Calculated properties

- NaNdW2O8 in I-4: DFT (r2SCAN) maximum directional lattice thermal conductivity at 300 K from the Boltzmann transport equation with r2SCAN 2.29 W m-1 K-1
- copper magnesium gallium sulfide CuMg2GaS4 in I-42m, tetragonal: DFT (r2SCAN) maximum directional lattice thermal conductivity at 300 K from the Boltzmann transport equation with r2SCAN 6.79 W m-1 K-1
- strontium aluminum nitride Sr3Al3N5 in P-1, triclinic: DFT (r2SCAN) maximum directional lattice thermal conductivity at 300 K from the Boltzmann transport equation with r2SCAN 6.44 W m-1 K-1
- strontium indium sulfide Sr2In2S5 in P-3m1, trigonal: r2SCAN+rVV10 maximum directional lattice thermal conductivity at 300 K from the Boltzmann transport equation with r2SCAN 7.20 W m-1 K-1
- ZnIn2GeN4 in Pc, monoclinic, temperature: 300: DFT (r2SCAN) maximum directional lattice thermal conductivity at 300 K from the Boltzmann transport equation with r2SCAN 40.03 W m-1 K-1, isotropic average of the lattice thermal conductivity tensor at 300 K without isotopic disorder (phonon Boltzmann equation, r2SCAN meta-GGA) 37.93 W m-1 K-1, four-phonon (4ph) share of scattering among the phonons responsible for heat transport at 300 K from the Peierls–Boltzmann equation in r2SCAN 4.1 %, phonon mean free path at 50% cumulative lattice thermal conductivity at 300 K (BTE, r2SCAN) 305.7 nm, r2SCAN-BTE κl ∥ a at 300 K 36.81 W m-1 K-1, κL along b at 300 K (r2SCAN, phonon BTE) 32.75 W m-1 K-1
- ordered Mg0.5Hg0.5Te in R3m, rhombohedral: r2SCAN+rVV10 maximum directional lattice thermal conductivity at 300 K from the Boltzmann transport equation with r2SCAN 1.77 W m-1 K-1
- ZnSnSbAs in Cc, monoclinic: r2SCAN+rVV10 maximum directional lattice thermal conductivity at 300 K from the Boltzmann transport equation with r2SCAN 12.72 W m-1 K-1
- columbite cadmium metaniobate: DFT (r2SCAN) maximum directional lattice thermal conductivity at 300 K from the Boltzmann transport equation with r2SCAN 5.52 W m-1 K-1